[PBEsol (partly with r2SCAN force constants) + T-matrix and Boltzmann transport] zinc-blende SiC, strontium incorporated on the silicon sublattice, q = +2, S = 2/2, without phonon–carrier scattering, n_def = 1×10²⁰ cm⁻³ (remark: the same calculation in r2SCAN missed its lab check on dopants that give free carriers; the defect's scattering is probably a little low; leaves out scattering by the defect's spin or reorientation; may not be converged in the phonon mesh; from a small supercell, whose images affect the defect strongly): lattice contribution to thermal conductivity at 300 K including boundary scattering with Lb = 20 nm = 27.4 W/mK, lattice contribution to thermal conductivity at 300 K including boundary scattering with Lb = 100 nm = 56.7 W/mK, lattice contribution to thermal conductivity at 300 K including boundary scattering with Lb = 1000 nm = 85.3 W/mK